DFT results

Calculations on NiSn₄Sb₅ (Fmmm) with r2SCAN meta-GGA yield a DOS within ~0.4 eV of E_F of 0.528 states/eV per atom.
Calculations on S on the C site (site 1 of 2) in Si₆C (R3m) (1 in 8) with GFN1-xTB (tight binding) yield a DOS within ~0.4 eV of E_F of 0.072 states/eV per atom.
With r²SCAN+SOC, we obtain for BaPdAgSb₂ (P4/nmm) a DOS within ~0.4 eV of E_F of 0.361 states/eV per atom.
Calculations on As substituting for Sn in Sc4Ru2GaSn (R-3m) (1 in 4) with HSE06 hybrid DFT yield a DOS within ~0.4 eV of E_F of 0.395 states/eV per atom.
With r2SCAN meta-GGA, we obtain for a neutral Ba interstitial in BaPtGa (P213) (24-atom cell) a DOS within ~0.4 eV of E_F of 0.474 states/eV per atom.
With MVS, we obtain for ScAu₈Ag₂ (C2/m) a DOS within ~0.4 eV of E_F of 0.273 states/eV per atom.
Calculations on Al on the Si site (site 2 of 3) in Y₂RuIr₃Si₄ (C222) (1 in 12) with r²SCAN+SOC yield a DOS within ~0.4 eV of E_F of 0.460 states/eV per atom.
Calculations on neutral Zr on the Zn site in ZrCu₂Zn (Fm3̄m) (32-atom cell) with HSE06 hybrid DFT yield a DOS within ~0.4 eV of E_F of 0.392 states/eV per atom.
Calculations on YScAl₄ (F4̄3m) with AM05 yield a DOS within ~0.4 eV of E_F of 0.565 states/eV per atom.
With r2SCAN meta-GGA, we obtain for Mo3N2 (C2/c) a DOS within ~0.4 eV of E_F of 0.557 states/eV per atom.
With r2SCAN meta-GGA, we obtain for Br on the Te site in MgPd₇Te₂ (Fmmm) (1 in 6) a DOS within ~0.4 eV of E_F of 0.461 states/eV per atom.
With DFT-LDA, we obtain for Zr₂TiFe₂Cu (I4/mmm) a DOS within ~0.4 eV of E_F of 0.866 states/eV per atom and a mixing enthalpy with respect to P4/mmm Zr₃Fe₂Cu and P4/mmm Ti₃Fe₂Cu of 38.63 meV atom⁻¹.
With N12, we obtain for a neutral vacant Mg site in MgScCu₂Ga₂ (P3̄m1) (36-atom cell) a DOS within ~0.4 eV of E_F of 0.492 states/eV per atom.
With BEEF-vdW, we obtain for Mn on the Co site in cobalt monosilicide (P2₁/c) (1 in 16) a DOS within ~0.4 eV of E_F of 0.367 states/eV per atom, a spin polarisation near the Fermi level of -12.04 %, a net spin magnetic moment per cell of 1.167 Bohr magnetons and a largest atomic spin magnetic moment of 0.592 Bohr magnetons.
With r2SCAN meta-GGA, we obtain for a neutral vacant Cu site in CaPtCuGa₂ (I4̄m2) (25-atom cell) a DOS within ~0.4 eV of E_F of 0.442 states/eV per atom.
Calculations on La₂Ni₃AgSi₄ (P4̄m2) with HSE06 hybrid DFT yield a DOS within ~0.4 eV of E_F of 0.377 states/eV per atom.